Calculated properties

Formula, System, Method, Remark, Result
amorphous InGaZnO4 with a surface OH density of 6.9 nm⁻², "band of the O-H stretch of OH bonded to Ga and Mo (one mode per cell) at the reacting site after the step O-H* + MoO2Cl2 → O-MoO2Cl* + HCl, A_cell = 1.2 nm²", PBEsol, "one small patch, and a learned potential made the glass; the product may have lower forms", average length of the stretching bonds 0.974 Å
"OH-containing amorphous SiO2 (OH/Si molar ratio 1/6, cell composition Si36O75H6)", "reaction Si-O + H2S → Si-SH + H-O of one molecule with one Si-O bond, single typical site: bond length 1.61 Å, Si under attack with 4 O neighbors, departing O with 2 Si neighbors and a bond angle of 150°", rev-vdW-DF2 on r2SCAN+rVV10 geometries, not checked against measurements; the glass is a bond-switching model, energy of the pre-reaction complex relative to the gas-phase molecule and the bare glass -0.43 eV
substitutional Ag on the Ta site in amorphous Ni50Ta50, mean value over the sites sampled, RPBE on r2SCAN geometries, not checked against measurements; a learned potential made the glass; only 2 sites gave a value, substitutional defect formation energy (bulk Ag and bulk Ta reservoirs) 0.87 eV
clean m-HfO2(001), "surface Hf atom (bonded to 6 O; 0.9 Å below the adsorbate-free surface's top heavy atom) beside reacted Si2H6 (split into H5Si2 (on Hf and O) and H (on Hf)), surface concentration Γ = 0.95 nm⁻²", r2SCAN ΔSCF on r2SCAN+rVV10 geometries, "its lab check passed, but had no case like this; the surface is metastable, as it has a lower form; other products may be lower; less sure for a transition metal in a compound", Hf 4f7/2 binding energy shift relative to the substrate peak -0.04 eV; initial-state term of ΔE_B(Hf 4f7/2) relative to the substrate line -0.15 eV; core-hole screening contribution to the Hf 4f7/2 BE shift relative to the substrate signal 0.11 eV